Crystal	Symmetry	System	Method	Result
intermetallic Hf6CrSnPb	P-6, no. 174	-	OFR2	enthalpy of formation -0.2 eV per atom
intermetallic La2ScPt4Ga3	P-4m2, no. 115	-	r2SCAN	a-axis lattice constant 4.211 Å; unit-cell parameter c 11.29 Å
Y2OS2	P21/c	(001) surface, 13.4 Å film	HSE06	ionization potential (IP) 6.7 eV
intermetallic Sr2In	I4/mmm, no. 139	neutral In antisite on the Sr site (InSr), supercell of 27 atoms	r2SCAN	density of states within about 0.4 eV of the Fermi energy 0.706 states/eV per atom